Computed values

## In2AlN2P (No. 156)
DFT-PBEsol results
Debye temperature from elastic wave velocities: 363.4 K

## InGaAlP3 (No. 44)
PET-OMAD-S+D3(BJ) (machine-learned potential) results
Debye temperature from elastic wave velocities: 364.0 K

## Cs2ThAu2Se4 (No. 12)
DFT-PBEsol results
Debye temperature from elastic wave velocities: 118.4 K

## TiPdNiAl (F-43m)
DFT-PBEsol results
Debye temperature from elastic wave velocities: 351.8 K

## Fr2AgBiBr3Cl3 (No. 42)
PET-MAD-S 1.6 (machine-learned potential) results
Debye temperature from elastic wave velocities: 142.0 K

## LuAgF4 (No. 123)
DFT-PBEsol results
Debye temperature from elastic wave velocities: 288.4 K

## PtSe (No. 131)
DFT-PBEsol results
Debye temperature from elastic wave velocities: 178.9 K

## BaSrSe2O6 (No. 148)
DFT-PBEsol results
Debye temperature from elastic wave velocities: 275.2 K

## RbPbIrH6 (P3m1)
DFT-PBEsol results
Debye temperature from elastic wave velocities: 170.2 K

## SrHg3F8 (No. 221)
DFT-PBEsol results
Debye temperature from elastic wave velocities: 195.9 K

## AlSn3C3N (No. 6)
SevenNet-0 (machine-learned potential) results
Debye temperature from elastic wave velocities: 475.8 K

## PbSi5 (No. 44)
DFT-PBEsol results
Debye temperature from elastic wave velocities: 381.0 K

## Sc2MgO4 (R3m)
DFT-PBEsol results
Debye temperature from elastic wave velocities: 603.7 K

## NiRhAl2 (P3m1)
DFT-HSE06 results
Debye temperature from elastic wave velocities: 422.2 K

## RbBaSbCl6 (No. 149)
DFT (LDA) results
remark: doubtful: it relaxed to a cell whose proportions differ from the given one's by over 8%
Debye temperature from elastic wave velocities: 125.7 K

## RhAl3 (No. 59)
PET-OMat-S (machine-learned potential) results
Debye temperature from elastic wave velocities: 363.9 K